Rh(hfac)(CO)2* → Rh(CF3C(O)CC(CF3)O)(CO)2* + H* on Rh(111) + 4.5 C2H5/nm², 1.57 nm² cell, hfac: hexafluoroacetylacetonate by harmonic transition-state theory on optB88-vdW//rev-vdW-DF2 (remark: the same calculation in rev-vdW-DF2 missed its lab check on clean surfaces' barriers; the barrier may be too high, as the path starts above the reactants' lowest state; may be too fast, as any rise to the separated fragments isn't counted) → log10 of the forward rate coefficient in s⁻¹ at 200 °C -4.0, log10 of the forward rate coefficient in s⁻¹ at 300 °C -1.2, log10 of the forward rate coefficient in s⁻¹ at 400 °C 0.8, log10 of the reactive sticking coefficient at 300 °C, neglecting site blocking by the layer -0.1
reaction Ir(hfac)* + H* → Ir* + Hhfac* on Ir(100), Hhfac: hexafluoroacetylacetone (enol), hfac: hexafluoroacetylacetonate by harmonic transition-state theory on r2SCAN+rVV10//rev-vdW-DF2 (remark: the same calculation in rev-vdW-DF2 missed its lab check on barriers; only an estimate, as no saddle converged) → base-10 logarithm of the per-site forward rate constant in s⁻¹ at 200 °C and unit coverages -2.5, base-10 logarithm of the per-site forward rate constant in s⁻¹ at 300 °C and unit coverages 0.4, base-10 logarithm of the per-site forward rate constant in s⁻¹ at 400 °C and unit coverages 2.4, log10 of the site-normalized backward rate constant in s⁻¹ at unit coverages, 300 °C 2.8
dissociation of adsorbed H2 into 2 adsorbed H atoms on Mo(321) at a Br precoverage of 7.2 nm⁻², lateral cell area: 1.11 nm² by harmonic transition-state theory on RPBE//rev-vdW-DF2 → log10 of the forward rate coefficient in s⁻¹ at 200 °C 12.5, log10 of the forward rate coefficient in s⁻¹ at 300 °C 12.6, log10 of the forward rate coefficient in s⁻¹ at 400 °C 12.6, log10 of the site-normalized backward rate constant in s⁻¹ at unit coverages, 300 °C 2.0, log10 of the reactive sticking coefficient at 300 °C, neglecting site blocking by the layer -3.0